{"formula": "post-perovskite calcium metastannate", "case": "-2% uniaxial strain parallel to [100]", "xc": "r²SCAN+D3(BJ)-ATM", "remark": "without LO-TO splitting", "highest zone-center phonon frequency [cm⁻¹]": 703}
{"formula": "GaAl3P3Sb", "sg": "Cm", "case": "-3% uniaxial strain parallel to [010]", "xc": "r²SCAN", "remark": "without LO-TO splitting", "highest zone-center phonon frequency [cm⁻¹]": 429}
{"formula": "CsRbH2I4", "sg": "I422", "xc": "PET-OMat-S (machine-learned potential)", "remark": "without LO-TO splitting", "highest zone-center phonon frequency [cm⁻¹]": 792}
{"formula": "RbMgCl3", "sg": "Pm-3m", "case": "-1% biaxial strain in the (110) plane", "xc": "PBEsol+D3", "remark": "without LO-TO splitting", "highest zone-center phonon frequency [cm⁻¹]": 315}
{"formula": "CuPt-ordered In0.5Al0.5P", "case": "biaxial ε∥ = -1%, (0001) plane", "xc": "GFN1-xTB (tight binding)", "remark": "without LO-TO splitting", "highest zone-center phonon frequency [cm⁻¹]": 376}
{"formula": "hydrogen iodide (HI)", "sg": "Cmc2_1", "case": "pressure: 1 GPa", "xc": "r²SCAN+D3(BJ)", "remark": "without LO-TO splitting", "highest zone-center phonon frequency [cm⁻¹]": 1952}
{"formula": "ZnIn2SnN4", "sg": "I-42m", "xc": "HSE", "remark": "without LO-TO splitting", "highest zone-center phonon frequency [cm⁻¹]": 650}
{"formula": "PtTe5", "sg": "P2/m", "case": "shear strain of +3.38% between the [010] and [100] directions", "xc": "PET-OMat-S (machine-learned potential)", "remark": "without LO-TO splitting", "highest zone-center phonon frequency [cm⁻¹]": 154}
{"formula": "K5AuSb2", "sg": "R-3m", "xc": "MACE-MPA-0+D3(BJ) (machine-learned potential)", "remark": "without LO-TO splitting", "highest zone-center phonon frequency [cm⁻¹]": 177}
{"formula": "ordered NaBr0.2I0.8", "sg": "I4/mmm", "xc": "GGA-PBEsol", "remark": "without LO-TO splitting", "highest zone-center phonon frequency [cm⁻¹]": 181}
{"formula": "K2Sr2AsP", "sg": "P-4m2", "case": "lattice fixed to that of K2Ba2AsP", "xc": "r²SCAN", "remark": "without LO-TO splitting", "highest zone-center phonon frequency [cm⁻¹]": 176}
{"formula": "TiCu2Ag", "sg": "P4mm", "xc": "MACE-MPA-0 (machine-learned potential)", "remark": "without LO-TO splitting", "highest zone-center phonon frequency [cm⁻¹]": 214}